{"compound": "first transition state in the aqueous cleavage of the Ga-O bond of Ga(OH)2(H2O)-OSi(OH)3 (a cluster model of a silicate of Ga) by HF", "system": "3 further explicit waters, etchant at 1 mol/L, a path on which the metal first binds the new group; at this point: Ga-F forms", "method": "ωB97M-V/SMD//B3LYP-D4", "Wiberg bond order (WBO) of the gallium–oxygen bond to the leaving group": 0.65, "partial charge on the central Ga from IAO population analysis [e]": 1.39, "partial charge on the leaving oxygen from intrinsic atomic orbital analysis [e]": -1.02, "WBI of the forming Ga–F bond": 0.11}